CaLaTi2O6 (P2) / r2SCAN+U / ρ: 5.17 g/cm³
Pd2Au3 intermetallic (P4/mmm) / r2SCAN (remark: elastically unstable) / ρ: 16.1 g/cm³
Sr8Ca2Mg intermetallic (C2/m) / r2SCAN / ρ: 2.41 g/cm³
nickel manganese chromium sulfide (NiMn3Cr8S16) (R3m) / r2SCAN / ρ: 3.77 g/cm³
yttrium gold germanide (Y3Au4Ge4) (Immm) / r2SCAN / ρ: 10.1 g/cm³
strontium chromium tungsten oxide (Sr2CrWO6) (P21/c) / r2SCAN+U / ρ: 6.94 g/cm³
CuPS3 (C2/m) / r2SCAN (remark: elastically unstable) / ρ: 2.95 g/cm³
ytterbium iron sulfide (Yb2FeS4) (Fd-3m) / r2SCAN / ρ: 5.53 g/cm³
chromium platinum antimonide (CrPt5Sb) (P4/mmm) / r2SCAN / ρ: 16.3 g/cm³
AgAl2O7B2 (C2) / r2SCAN / ρ: 3.20 g/cm³
RuZnSn intermetallic (I4/mmm) / r2SCAN (remark: elastically unstable) / ρ: 9.48 g/cm³
ZrCu intermetallic (Cm) / r2SCAN / ρ: 7.40 g/cm³ [observed: ZrCu (amorphous): density = 7.3 g/cm³ (melt-spun metallic glass ribbon)]
RbRhF5 (Imma) / r2SCAN / ρ: 3.90 g/cm³
CrCeOSe2 (C2/m) / r2SCAN / ρ: 6.49 g/cm³
Cu2SnV3(PO4)6 (P1) / r2SCAN+U / ρ: 3.62 g/cm³
Ag2SeF6 (C2/m) / r2SCAN / ρ: 5.17 g/cm³